First-principles data

Crystal; Symmetry; Case; Method; Remark; Surface energy [J/m²]; measured
WMo2; Cmcm; (001) surface, 11.1 Å film; EAM (force field); -; 2.32; -
In2GaP3; Imm2; (100) surface, 4.0-Å-thick slab; DFT (LDA); -; 0.68; -
Sr2Bi; I4/mmm; (100) surface, 10.1 Å film; DFT-PBEsol; -; 0.50; -
palladium; Fm-3m; (110) surface, 7.0-Å-thick slab; MEAM (force field); -; 1.73; Pd (fcc, Fm-3m): mean surface energy = 2.1 J/m²
aluminum monoxycarbide; R3m; (11-20) surface, 9.7-Å-thick slab; SevenNet-l3i5 (machine-learned potential); -; 1.30; -
HfRh3; Pm-3m; (111) surface, 6.8 Å film; RPBE; doubtful: it includes the strain energy of another functional's geometry; 2.02; -
CoAl6; Immm; (010) surface, 7.5 Å film; DFT-PBE; -; 1.13; -
cubic sodium bismuthide; -; (110) surface, 10.7-Å-thick slab; DFT-PBE; doubtful: it includes the strain energy of another functional's geometry; 0.31; -
TaMoCN; P-6m2; (11-20) surface, 5.8-Å-thick slab; DFT-PBEsol; -; 2.84; -
YSc2In3N6; C2/m; (100) surface, 4.9-Å-thick slab; MACE-MPA-0+D3(BJ) (machine-learned potential); -; 2.55; -
HfFeSi; Pnma; (010) surface, 3.9-Å-thick slab; DFT-PBE; doubtful: it includes the strain energy of another functional's geometry; 2.64; -
CoAgAl2; P4/mmm; (110) surface, 4.0 Å film; DFT-PBEsol; -; 1.68; -
HfZrN2; P-6m2; (11-20) surface, 9.4 Å film; vdW-DF-cx; doubtful: it includes the strain energy of another functional's geometry; 3.15; -
rock-salt HfC; Fm-3m; (001) surface, 4.7 Å film; PET-OMat-S (machine-learned potential); -; 1.79; HfC (phase not stated): mean surface energy = 2.13 J/m² (1723 K, multiphase equilibrium)
B19 MgCd; -; (110) surface, 5.5-Å-thick slab; PET-OMat-S (machine-learned potential); -; 0.48; -
TaWC; P3m1; (11-20) surface, 7.7-Å-thick slab; DFT-PBE; doubtful: it includes the strain energy of another functional's geometry; 3.59; -
GaAl3Sb4; R3m; (11-20) surface, 8.8-Å-thick slab; DFT-PBE; -; 0.50; -
LuInO3; R-3; (0001) surface, 9.8-Å-thick slab; DFT-PBEsol; -; 1.66; -
InAl2N3; P3m1; (11-20) surface, 4.9-Å-thick slab; DFT-r2SCAN; -; 1.93; -
PtSTe; P3m1; (11-20) surface, 7.7-Å-thick slab; DFT-PBEsol; -; 1.06; -
CdZnS2; P3m1; (11-20) surface, 7.9-Å-thick slab; DFT-PBEsol; -; 0.37; -
Li2Pt; P6/mmm; (11-20) surface, 8.3-Å-thick slab; DFT-PBE; doubtful: it includes the strain energy of another functional's geometry; 0.86; -
rutile titanium dioxide; P42/mnm; (110) surface, 9.7-Å-thick slab; DFT-r2SCAN; doubtful: it includes the strain energy of another functional's geometry; 0.99; TiO2 (rutile, P42/mnm): mean surface energy = 2.2 J/m² (calorimetry)
rock-salt zirconium nitride; Fm-3m; (001) surface, 6.8-Å-thick slab; DFT-PBE; doubtful: it includes the strain energy of another functional's geometry; 1.33; -